According to DFT-PBEsol, trigonal C5Si3TaV in P3m1 has a density of states N(E) averaged over approximately E_F ± 0.2 eV of 0.339 states/eV per atom.

According to r²SCAN+D3(BJ), Ar in Fm-3m (at 4 GPa) has a V/N of 26 Å³/atom.

According to DFT (r2SCAN), trigonal CrCs2H6Li in P-3m1 (FM ordering) has a heat of formation of -0.3 eV per atom.

According to DFT (LDA), cubic AlCr in Fd-3m (ε_biax = +1.5% in the (110) plane) has a highest spin moment of any atom of 0.472 μ_B, a strain energy of 3.897 meV atom⁻¹ and an average in-plane stress (σ_xx + σ_yy)/2 (tensile > 0) of 3.304 GPa.